formula	symmetry	theory	remark	enthalpy of formation [eV/atom]
KInS	P21/m	r2SCAN meta-GGA	-	-0.9
tetragonal Au2BeBr4	I-42m	SCAN+rVV10	-	-0.5
orthorhombic NbTi2	Cmcm	MACE-MPA-0 (machine-learned potential)	-	0.1
tetragonal Ca2OTe	P4/nmm	WC	doubtful: it includes the strain energy of another functional's geometry	-2.3
monoclinic AgCuGa2S2Te2	C2	r2SCAN meta-GGA	-	-0.5
tetragonal C2NTaZr2	I4/mmm	r2SCAN meta-GGA	-	-1.1
tetragonal Al4Cu2Fe	I4/mmm	DFT-LDA	doubtful: it includes the strain energy of another functional's geometry	-0.3
orthorhombic ordered Mo0.5W0.5Si2	Cmmm	vdW-DF3-opt1	-	-0.4
hexagonal AgCuNi2O4	P-6m2	DFT (PBEsol)	-	-0.7
Ga3AlSbP3	Pm	DFT-LDA	doubtful: it includes the strain energy of another functional's geometry	-0.3
ScZnGaO4	Imma	r2SCAN+D3(BJ)	-	-2.6
tetragonal Cu2S4V	P-42m	r2SCAN meta-GGA	doubtful: it includes the strain energy of another functional's geometry	-0.6